Within PET-OMat-S (machine-learned potential), Ti3TaCo4Al4 (No. 25) (+0.5% biaxial strain in the (001) plane) is found to have a V/N of 14 Å3/atom.
ZrTaRu2 (No. 123) (+2.4% uniaxial strain along [100]) was studied in r2SCAN, where its electronic density of states near the Fermi level (within about 0.2 eV) equals 0.869 states/eV per atom, its Fermi-surface average of vF equals 3.142 10⁵ m/s and its σ (uniaxial, tension positive) equals 2.673 GPa.